Calculated properties

Task: estimate the mBEEF result for a neutral Hᵢ center in BaMg₂Ag₄ [I4/mmm] (28-atom cell, from the pure elements) (remark: doubtful: it includes the strain energy of another functional's geometry).
Answer: defect formation energy 0.3 eV

Q: What does MACE-MPA-0 (machine-learned potential) give for the (100) face of Sc₂Al₃Ge₂ [C2/m] (9.6 Å film)?
A: The surface formation energy is 1.0 J m⁻².

Q: What does PET-OMat-S (machine-learned potential) give for Ge substituting for Si (next to 3 Ni and 6 Ti) in TiNiSi [P-62m] (1 in 9)?
A: The substitutional energy is 0.5 eV.

Task: estimate the r²SCAN result for a (001) film of SrCuSn2 (about 9 Å thick).
Answer: near-Fermi-level density of states (DOS, window half-width ≈ 0.2 eV) 0.418 states/eV per atom

Task: estimate the PBEsol+SOC result for Pt₂NiAl₃ [R3m].
Answer: near-Fermi-level density of states (DOS, window half-width ≈ 0.4 eV) 0.512 states/eV per atom

Task: estimate the r²SCAN result for VNbCSn [P6̄m2].
Answer: near-Fermi-level density of states (DOS, window half-width ≈ 0.2 eV) 0.556 states/eV per atom

Task: estimate the GGA-PBEsol result for Heusler ErPd₂In.
Answer: net magnetization 0.7 μB/atom

Task: estimate the PET-OMat-S (machine-learned potential) result for Ti2WB2 [P4/mbm].
Answer: lowest optical phonon frequency at Γ (imaginary shown as negative) 145.4 1/cm

Task: estimate the DFT-LDA result for an As(N) center in Ba₃ZnN₂O [P4/mmm] (1 in 8) (remark: doubtful: it includes the strain energy of another functional's geometry).
Answer: substitutional energy 0.5 eV

Q: What does BEEF-vdW give for Cu substituting for Rh in Sr3Rh4Bi4 [I-42m] (1 in 12)?
A: The near-Fermi-level density of states (DOS, window half-width ≈ 0.4 eV) is 0.748 states/eV per atom, the spin polarization P close to the Fermi level is 1.58 %, the total magnetic moment per cell is 1.908 μB and the largest single-site spin moment (m_max) is 0.169 μB.

Task: estimate the GFN1-xTB (tight binding) result for ordered Si₀.₅Ge₀.₅C [P4̄m2].
Answer: average volume per atom 12 Å³ per atom

Task: estimate the r2SCAN+SOC result for Sb substituting for As (9-fold site) in SrRh6As4 [P-6m2] (1 in 12) (remark: doubtful: it includes the strain energy of another functional's geometry).
Answer: substitutional energy 0.4 eV

Task: estimate the MACE-MPA-0+D3(BJ) (machine-learned potential) result for Mg₃CdHgSeTe₄ [Cm].
Answer: formation energy from the elements -0.6 eV/atom

Task: estimate the HSE result for the (001) face of MgRuO₄ [P2/c] (7.6 Å film) (remark: doubtful).
Answer: calculated smallest direct gap 0.961 eV

Q: What does GGA-PBEsol give for the (110) face of Mo₃Cr₄ [I4/mmm] (6.3 Å film)?
A: The electron work function is 4.8 eV.

Task: estimate the r2SCAN+rVV10 result for a Cr(V) center (6-fold site) in V₃Mo₃B₄ [C2] (1 in 9).
Answer: substitutional energy 1.2 eV